At the LAK level, the (010) surface of Ge3SSeTe in Cm (6.0 Å film) shows a calculated smallest direct gap of 1.222 eV.